Calculated properties

Compound	Case	Theory	Remark	Activation barrier with respect to the separately adsorbed reactants [eV]
conversion of surface-bound Me-amd and CH3OH into surface-bound HMe-amd and CH3O on ruthenium (10-11)	HMe-amd: N,N'-dimethylacetamidine, Me-amd: N,N'-dimethylacetamidinate	rev-vdW-DF2	this method missed its lab check	0.37
the reaction CH3CCHC(CH2)O* + O* → CH3CCHC(CH)O* + OH* on Mo(321)	-	optB88-vdW//rev-vdW-DF2	the same calculation in rev-vdW-DF2 missed its lab check	1.48
reaction Rh(acac)(CO)2* + H* → Rh(CO)2* + Hacac* on Rh(111) precovered with 5.1 H per nm²	1.57 nm² cell, Hacac: acetylacetone (enol), acac: acetylacetonate	r2SCAN+rVV10//rev-vdW-DF2	the same calculation in rev-vdW-DF2 missed its lab check on clean surfaces' barriers; the barrier may be too low, as DFT didn't follow the whole path; DFT didn't follow the whole path; the slab's lower magnetic state isn't used	1.41
cyclo[C(CHCH)CHCHCHCH]_ad + O_ad → cyclo[C(CHC)CHCHCHCH]_ad + OH_ad on the (111) surface of Ir	-	RPBE//rev-vdW-DF2	-	1.42
the reaction CuI* + B* → Cu* + BI* on Cu(111)	-	optB88-vdW//rev-vdW-DF2	the same calculation in rev-vdW-DF2 missed its lab check; the saddle is only one stage's, and another may be higher; a lower minimum lies just before the saddle; DFT didn't follow the whole path; the top lies below the separated reactants or products	-0.15